Compound & Space group & System & Theory & Remark & Result & experiment \\
\hline
MgHg$_3$S$_4$ & R3m, no. 160 & ε_[1$\bar{1}$00] = +1%, uniaxial & PBEsol & - & strain-induced change in total energy 0.340 meV/atom; stress along the uniaxial loading direction (positive for tension) 0.463 GPa & - \\
Cd2Hg2Te3S & P1 & - & r²SCAN+D3(BJ) & doubtful: the gap is so narrow that the bands may be inverted & m$_e$* 0.03 m_0 & - \\
NbW$_3$Ni$_4$Ge$_4$ & Pm, no. 6 & biaxially strained by +1.5% in the (001) plane & r2SCAN & - & cell volume per atom 13.8 Å^3/atom & - \\
Ag2BiSbS2Cl4 & Amm2 & - & r2SCAN & - & calculated minimum direct energy gap 1.124 eV & - \\
MgZn$_3$S$_2$Se$_2$ & Cmm2, no. 35 & - & r2SCAN & - & cell volume per atom 21.8 Å^3/atom & - \\
Ti$_2$TaNbNi$_2$Al$_{10}$ & I4/mmm, no. 139 & - & GAM & - & ΔE$_f$ -0.29 eV/atom & - \\
In7Te10 & R32 & +1.5% biaxial strain in the (0001) plane, other dimensions held & PBEsol & - & strain-induced change in total energy 1.668 meV/atom; average in-plane normal stress (+ tensile, − compressive) 0.480 GPa & - \\
Ti$_6$O & P$\bar{3}$1m, no. 162 & - & TM & - & calculated electronic band gap 0.00 eV & - \\
Y$_3$AlO$_6$ & R3, no. 146 & at 6 GPa & PBEsol & - & lowest zone-center optical phonon frequency (negative if imaginary) 164.2 cm^-1; average electronic part of the relative permittivity 4.246; directionally averaged long-wavelength refractive index 2.061; birefringence (n$_e$ − n$_o$) -0.063 & - \\
Ta$_6$CoC$_3$S$_6$ & C2/m, no. 12 & - & LDA & - & electronic DOS in a window of about ±0.4 eV centered on the Fermi energy 0.371 states/eV per atom; spin polarization ratio near the Fermi energy 2.79 %; highest spin magnetic moment among all atomic sites 0.648 Bohr magnetons & - \\
Ca$_3$Cu$_2$O$_4$Cl$_2$ & I4/mmm, no. 139 & biaxially strained by -2% in the (100) plane & LAK & - & electronic DOS in a window of about ±0.4 eV centered on the Fermi energy 0.142 states/eV per atom & - \\
Mg$_2$MnIBr$_5$ & Cm, no. 8 & AFM stacking of FM (001) layers & r²SCAN+rVV10 & - & magnetic moment 0.00 μ_B/atom & - \\
Fe$_2$Pt$_3$Ni$_2$ & I4mm, no. 107 & - & HSE06 & - & electronic DOS in a window of about ±0.2 eV centered on the Fermi energy 0.350 states/eV per atom; spin polarization ratio near the Fermi energy -36.10 %; highest spin magnetic moment among all atomic sites 3.494 Bohr magnetons & - \\
Ni4Ru3Al & Pmmm & - & PET-OMAD-S (machine-learned potential) & - & cell volume per atom 11.9 Å^3/atom & - \\
CH$_4$N$_2$Se & P2$_1$2$_1$2, no. 18 & at 1 GPa & r²SCAN+D3(BJ) & - & calculated minimum direct energy gap 3.260 eV & - \\
Al$_9$Ga$_3$N$_2$ & P$\bar{3}$m1, no. 164 & - & SevenNet-l3i5 (machine-learned potential) & - & cell volume per atom 15.3 Å^3/atom & - \\
MnAu$_2$Al & Pmmm, no. 47 & - & TM & doubtful: it includes the strain energy of another functional's geometry & ΔE$_f$ -0.20 eV/atom & - \\
Ag2CaGeS2Se2 & Fmm2 & - & GW (G0W0@r²SCAN) & - & calculated electronic band gap 2.17 eV & - \\
FeCo2Ni2Pt & Amm2 & Amm2 order with 57% unlike pairs & r2SCAN & - & mass density 11.46 g/cm3; mean distance to the closest neighbouring atom 2.505 Å & - \\
Mg5TeSe4 & Immm & +1% biaxial strain in the (100) plane & HSE06 & - & cell parameter a 3.901 Å; b lattice parameter 5.622 Å; unit-cell edge length c 19.85 Å; mass density 4.311 g/cm3; mean distance to the closest neighbouring atom 2.727 Å; shortest Se–neighbor distance in the first coordination shell 2.697 Å & - \\
C$_{12}$H$_{32}$N$_2$S$_9$ & C2, no. 5 & - & r²SCAN+D3(BJ) & - & cell volume per atom 11.5 Å^3/atom & - \\
NaPdAu$_3$C$_6$N$_6$ & P312, no. 149 & - & PBEsol & - & ΔE$_f$ 0.38 eV/atom & - \\
baddeleyite-type TiO$_2$ & - & ε_[010] = +3%, uniaxial & HSE06 & - & calculated electronic band gap 3.73 eV & unstrained TiO2 (phase not stated): band gap 3.2 eV (pure) \\
cinnabar CdTe & P3$_1$21, no. 152 & under +3% shear between [11$\bar{2}$0] and [1$\bar{1}$00] & B3PW91 & doubtful & calculated electronic band gap 1.24 eV & unstrained CdTe (phase not stated): band gap 1.44 eV (298 K, one of two phases listed, phase not identified) \\
Cd2SeTe & P3m1 & +3% shear strain between [0001] and [11-20] & MACE-MPA-0+D3(BJ) (machine-learned potential) & - & strain-induced change in total energy 0.885 meV/atom; tangential stress 0.292 GPa & - \\
Pb$_2$Sn$_2$SeS$_3$ & Cmmm, no. 65 & ε_[001] = -0.5%, uniaxial & r²SCAN+rVV10+SOC & - & strain-induced change in total energy 0.118 meV/atom; stress along the uniaxial loading direction (positive for tension) -0.310 GPa & - \\
Al$_3$P$_2$As & P3m1, no. 156 & at 1 GPa & r²SCAN+D3(BJ) & - & calculated electronic band gap 1.66 eV & - \\
InAl2Sb3 & Imm2 & - & PBEsol & - & cell volume per atom 31.0 Å^3/atom & - \\
In4NPAs2 & P-4m2 & - & MACE-MPA-0 (machine-learned potential) & - & elastic constant C$_{44}$ 32.56 GPa; Voigt-Reuss-Hill Poisson ratio ν$_{VRH}$ 0.335; empirically estimated Vickers hardness 3.850 GPa; v$_L$ (polycrystal) 4.340 km s⁻¹; v$_t$ (polycrystal) 2.161 km s⁻¹; elastic Debye temperature θ$_D$ 247.3 K & - \\
IrCo2PdGa4 & C2/m & C2/m order & r2SCAN & - & cell volume per atom 13.2 Å^3/atom & - \\
PuIr3B2 & P6/mmm & +2.4% biaxial strain in the (0001) plane & MACE-MPA-0 (machine-learned potential) & without LO-TO splitting & highest phonon wavenumber at q = 0 (without LO–TO splitting) 616 cm^-1 & - \\
VNbO$_4$ & P2$_1$/m, no. 11 & - & HSE06 & - & magnetic moment 0.33 μ_B/atom & - \\